- Ti4NiPt (space group P4/mmm), 1 + 1 superlattice: GGA-PBEsol B0 164 GPa
- ScInSe2 (space group R3m): PET-OMat-S (machine-learned potential) B0 41 GPa